First-principles data

compound, space group, theory, remark, mixing enthalpy with respect to Pm InAu2Sb and Pm InAu2Bi [meV/atom]
Bi2Au6In3Sb, "P1, no. 1", optB88-vdW, doubtful: it includes the strain energy of another functional's geometry, 5.321